Computed values

| crystal | symmetry | system | method | result |
|---|---|---|---|---|
| SrZrSi2O7 | C2 | - | r²SCAN | static dielectric constant κ 12 |
| ordered Ge0.6Si0.4 | I4_1/amd | - | MACE-MPA-0 (machine-learned potential) | heat of formation 0.0 eV/atom |
| ZrCoNiSi2 (zirconium cobalt nickel silicide) | I-4m2 | under uniaxial strain of -2% in the [001] direction | HISS | volume 13 Å^3/atom |
| ordered Nb2.5Ta0.5Ir | P-4m2 | - | SevenNet-l3i5 (machine-learned potential) | lowest optical-branch frequency at the BZ center (negative for an imaginary mode) 45.64 cm-1 |